Simulation summary

formula  space group  case  theory  remark  result
w-aluminum nitride  -  diffusion of the C$_{\mathrm{N}}$-V$_{\mathrm{N}}$ complex, path: the lowest for long-range travel within one plane, charge +2  GGA-PBEsol  not checked against measurements  migration barrier 3.13 eV
diffusion of the interstitial H along the Σ5 (210)[001] symmetric tilt grain boundary in CsCl-type NiAl  -  -  GGA-PBEsol  not checked against measurements  migration barrier E$_m$, [001] direction 0.40 eV; migration barrier E$_m$, [1$\bar{2}$0] direction 0.89 eV; minimum migration barrier over directions, relative to the bulk value -0.16 eV; migration barrier in the easiest direction minus the bulk's, plus the segregation energy -0.82 eV
tetragonal TiTaN$_2$  I4$_1$/amd  migration of the Al interstitial, atomically ordered alloy  PBEsol on r2SCAN geometries  not checked against measurements  activation energy for migration in the [100] direction 0.88 eV; 3D migration barrier 0.90 eV; transition-state solution energy of Al, highest saddle, vs. elemental bulk Al 9.17 eV
Ta  Im-3m  Ru migration by the vacancy mechanism, path: the lowest for long-range travel, on Ta's site, paired with a vacancy of Ta  RPBE  -  migration barrier 1.76 eV
4H-silicon carbide  P6$_3$mc  migration of the Ga interstitial, path: the lowest for long-range travel within one plane, charge +3  r²SCAN  not checked against measurements  migration barrier 1.66 eV
fcc iridium  Fm$\bar{3}$m  Ir vacancy migration, path: a nearest-neighbour hop  RPBE  -  migration barrier 2.50 eV
the Zr adatom on Al-terminated D023 Al3Zr(112)  -  ideal cut, lowest-energy termination  r²SCAN  this method missed its lab check on pure metals' adatoms; may include the magnetism of the slab's underside; uses lower magnetic states in which it wasn't relaxed  hopping barrier along [$\bar{1}$10] 0.82 eV; Arrhenius activation energy for diffusion (formation + migration) in direction [$\bar{1}$10], stoichiometric material at 300 °C 2.52 eV
Rh adatom on the Al-terminated RhAl(111) surface (CsCl structure)  -  most stable termination, unreconstructed  r²SCAN  this method missed its lab check on pure metals' adatoms; this ideal face wouldn't be stable in equilibrium  migration barrier 2.13 eV; effective diffusion barrier, formation energy plus migration barrier, stoichiometric crystal at 300 °C 2.41 eV
tetragonal dimolybdenum nitride  I4$_1$/amd  migration of the Ti interstitial  PBEsol on r2SCAN geometries  not checked against measurements; the host's order may not be its lowest; the perfect host can distort, which makes this less sure; a lower, rearranged form of the interstitial may be missing; a lower path may be missing  activation energy for migration in the [100] direction 0.35 eV; 3D migration barrier 0.53 eV; transition-state solution energy of Ti, highest saddle, vs. elemental bulk Ti 4.96 eV
monoclinic ordered Hf$_{0.5}$Zr$_{0.5}$O$_2$  Pc  migration of the In interstitial, an ordered alloy, path: the lowest for long-range travel along one line, charge +3  r²SCAN  depends on the cell's size; not checked against measurements  migration barrier 2.27 eV
hexagonal tungsten carbide  P$\bar{6}$m2  migration of the Co interstitial  r²SCAN  not checked against measurements  activation energy for migration within the (001) plane 3.38 eV; upper limit on the migration energy for diffusion in all three dimensions 5.26 eV; transition-state solution energy of Co, highest saddle, vs. elemental bulk Co 9.14 eV
Mo3Si  Pm-3n  interstitial Si  GGA-PBEsol  the same calculation in r2SCAN missed its lab check on diffusion in compounds; its lowest form is Si on Mo's site plus Mo interstitial; a lower path may exist; the path's top is no true saddle, so the barrier is a little low  migration barrier 0.53 eV; activation enthalpy of diffusion, ΔH$_f$ + ΔH$_m$, at stoichiometry and 300 °C 6.91 eV; E$_{TS}$ with the unreconstructed defect as the energy zero 0.01 eV
cubic tantalum carbide  Fm$\bar{3}$m  migration of the W interstitial  RPBE on r2SCAN geometries  not checked against measurements  3D migration barrier 0.56 eV; transition-state solution energy of W, highest saddle, vs. elemental bulk W 11.77 eV
the Ti vacancy on Al-terminated D022 Al3Ti(110)  -  ideal cut, lowest-energy termination  RPBE  the same calculation in r2SCAN missed its lab check on pure metals' adatoms; its lowest form is Al vacancy plus Al on Ti's site; a lower path may exist; uses lower magnetic states in which it wasn't relaxed  hopping barrier along [$\bar{1}$10] 3.22 eV; Arrhenius activation energy for diffusion (formation + migration) in direction [$\bar{1}$10], stoichiometric material at 300 °C 4.78 eV; transition-state energy above the lowest-lying metastable state on the migration path along [$\bar{1}$10] 3.21 eV; migration barrier across [$\bar{1}$10] 3.22 eV; effective diffusion barrier across [$\bar{1}$10], formation energy plus migration barrier, stoichiometric crystal at 300 °C 4.78 eV; hopping barrier across [$\bar{1}$10] measured from the deepest metastable state on the hop path 3.21 eV
hexagonal vanadium aluminum carbide  P6$_3$/mmc  migration of the Cu interstitial  PBEsol on r2SCAN geometries  not checked against measurements  activation energy for migration within the (001) plane 0.72 eV; upper limit on the migration energy for diffusion in all three dimensions 7.15 eV; transition-state solution energy of Cu, highest saddle, vs. elemental bulk Cu 2.81 eV
alpha-Al2O3  R-3c  Pd migration by the interstitial mechanism, path: the lowest for long-range travel within one plane, charge 0  HSE  not checked against measurements  migration barrier 1.56 eV; ΔV$_m$ (> 0 if the migration barrier rises under compression) 4.6 Å^3; rate of change of the diffusion barrier with equibiaxial tensile strain in the (001) plane 7 meV/%; lower limit over orientations of the slope of hopping barrier versus tensile strain, uniaxial loading along [100] -51 meV/%; max. dE_m/dε over orientations (uniaxial stress ∥ [100], tensile ε > 0) 39 meV/%
Ru adatom on the Al-terminated RuAl(111) surface (CsCl structure)  -  most stable termination, unreconstructed  r²SCAN  this method missed its lab check on pure metals' adatoms; uses lower magnetic states in which it wasn't relaxed; this ideal face wouldn't be stable in equilibrium  migration barrier 1.15 eV; effective diffusion barrier, formation energy plus migration barrier, stoichiometric crystal at 300 °C 1.44 eV
rhombohedral calcium disilicide  R$\bar{3}$m  calcium–silicon divacancy  r²SCAN  this method missed its lab check on diffusion in compounds; a lower path may exist; uses lower magnetic states in which it wasn't relaxed  migration energy E$_m$ (∥ c) 3.05 eV; c-axis diffusion activation energy Q, E$_f$ + E$_m$, stoichiometric composition at 300 °C 5.21 eV
zircon-type hafnium silicate  -  diffusion of the Cl$_{\mathrm{O}}$-V$_{\mathrm{O}}$ complex, path: the lowest for long-range travel, charge +3  HSE  not checked against measurements  migration barrier 3.32 eV
monoclinic gallium oxide  -  migration of the Ge interstitial, path: the lowest for long-range travel along one line, charge +2  r²SCAN  not checked against measurements  migration barrier 0.82 eV
diamond-cubic germanium  -  migration of the S interstitial, path: the lowest for long-range travel, charge 0  HSE  -  migration barrier 1.45 eV
adsorbed Ni atom on the mixed Ni–Si termination of L1_2-ordered Ni$_3$Si(111)  -  ideal bulk-truncated surface  RPBE  the same calculation in r2SCAN missed its lab check on pure metals' adatoms; a lower path may exist; uses lower magnetic states in which it wasn't relaxed  migration barrier 0.29 eV; effective diffusion barrier, formation energy plus migration barrier, stoichiometric crystal at 300 °C 1.31 eV
Lu monovacancy on the Si termination of CrB-type LuSi(110)  -  most stable termination, unreconstructed  RPBE  the same calculation in r2SCAN missed its lab check on pure metals' adatoms; its lowest form is 2 × Si vacancy plus Lu vacancy plus 2 × Si adatom; a lower path may exist; a lower form of the defect may exist; uses lower magnetic states in which it wasn't relaxed  hopping barrier along [001] 1.91 eV; Arrhenius activation energy for diffusion (formation + migration) in direction [001], stoichiometric material at 300 °C 3.19 eV; transition-state energy above the lowest-lying metastable state on the migration path along [001] 1.20 eV; migration barrier across [001] 3.81 eV; effective diffusion barrier across [001], formation energy plus migration barrier, stoichiometric crystal at 300 °C 5.10 eV; E‡ for migration at right angles to [001], relative to the unreconstructed defect configuration 3.11 eV
the Rh adatom on Si-terminated B20 RhSi(111)  -  ideal cut, lowest-energy termination  r²SCAN  this method missed its lab check on pure metals' adatoms; uses lower magnetic states in which it wasn't relaxed; this ideal face wouldn't be stable in equilibrium  migration barrier 2.00 eV